First-principles data

When a 2D sheet of 2H-tungsten ditelluride (layer count 4) is calculated with rev-vdW-DF2, the electron effective mass m* is 0.44 m₀. When ZrTeS4 (C2/m, monoclinic) is calculated with r2SCAN+D3(BJ) (remark: doubtful), the electron effective mass m* is 0.27 m₀. When CaTiIrGa (F-43m, cubic) is calculated with DFT-PBEsol (remark: doubtful), the electron effective mass m* is 0.95 m₀. We ran r2SCAN+D3(BJ) on silicon monoselenide (Cmc21, orthorhombic) and found that its electron effective mass m* is 0.39 m₀. We ran DFT-r2SCAN on Al5As3Sb2 (R3m) (remark: doubtful) and found that its electron effective mass m* is 0.13 m₀. When In3GaSe3S (Pm, monoclinic) is calculated with HSE06+D3(BJ), the electron effective mass m* is 0.14 m₀. When Ba3SrN2FBr (Pm, monoclinic) is calculated with DFT-PBEsol (remark: doubtful), the electron effective mass m* is 0.65 m₀. We ran TASK on boron antimonide (P42/mnm, tetragonal) and found that its electron effective mass m* is 0.35 m₀. When a sheet of GeI2 (R-3m) (1 layer) is calculated with DFT (LDA), the electron effective mass m* is 0.22 m₀. We ran DFT (LDA) on Bi4Sb2S2Te7 (P1) (remark: doubtful: the gap is so narrow that the bands may be inverted) and found that its electron effective mass m* is 0.12 m₀. We ran WC on Al2CS (I-42d, tetragonal) and found that its electron effective mass m* is 0.32 m₀. When Ca5Se4Te (I4/m) is calculated with DFT-PBEsol (remark: doubtful), the electron effective mass m* is 0.37 m₀. When RbTl2ClBr2 (Cm) is calculated with DFT-PBEsol, the electron effective mass m* is 0.51 m₀. We ran r2SCAN+D3(BJ) on zirconium trisulfide (P21/m, monoclinic) and found that its electron effective mass m* is 0.80 m₀. When Cs2TaVCl12 (P2/m) is calculated with DFT (LDA) (remark: doubtful), the electron effective mass m* is 3.84 m₀. We ran r2SCAN+D3(BJ) on K4InBrCl4 (Cm, monoclinic) (remark: doubtful) and found that its electron effective mass m* is 0.67 m₀. When Cu4Mg2SiGeSe7S (Pm, monoclinic) is calculated with DFT-r2SCAN, the electron effective mass m* is 0.18 m₀. We ran r2SCAN+D3(BJ) on ZrTeSe4 (P2/m) (remark: doubtful) and found that its electron effective mass m* is 0.21 m₀. When RbMgCrBr6 (P312, trigonal) is calculated with r2SCAN+rVV10 (remark: doubtful), the electron effective mass m* is 6.70 m₀. We ran r2SCAN+D3(BJ) on Cs2PdS2 (Cmc21, orthorhombic) and found that its electron effective mass m* is 1.05 m₀. When YLuGe2O7 (C2, monoclinic) is calculated with mBEEF, the electron effective mass m* is 0.45 m₀. When MgZn2WN4 (I-42m, tetragonal) is calculated with r2SCAN+rVV10+SOC, the electron effective mass m* is 0.65 m₀. We ran HSE06+D3 on a 2D sheet of Mg2BrI3 (Pm, monoclinic) (layer count 3) (remark: doubtful) and found that its electron effective mass m* is 0.40 m₀. We ran DFT-PBEsol on Cd4HgS2Se3 (Cm, monoclinic) and found that its electron effective mass m* is 0.04 m₀. When InAl4Sb5 (I-4m2, tetragonal) is calculated with DFT-PBEsol (remark: doubtful), the electron effective mass m* is 0.13 m₀. When Cu2MoSe4 (I-42m, tetragonal) is calculated with DFT-r2SCAN, the electron effective mass m* is 1.23 m₀. When a 2D sheet of ZrSnSe4 (Cmc21, orthorhombic) (layer count 3) is calculated with DFT (LDA), the electron effective mass m* is 0.45 m₀. We ran HSE06+D3 on a 2D sheet of magnesium iodide (P3m1, trigonal) (layer count 4) and found that its electron effective mass m* is 0.38 m₀. We ran DFT-PBEsol on HgMg2Se2Te (P3m1, trigonal) and found that its electron effective mass m* is 0.07 m₀. When AlGa3Se6 (Cm, monoclinic) is calculated with DFT-PBEsol (remark: doubtful), the electron effective mass m* is 0.20 m₀. We ran EV93 on AgCuHgSiS4 (I-4, tetragonal) and found that its electron effective mass m* is 0.21 m₀. When Cu2MoWO7 (P-1, triclinic) is calculated with DFT-r2SCAN, the electron effective mass m* is 3.31 m₀.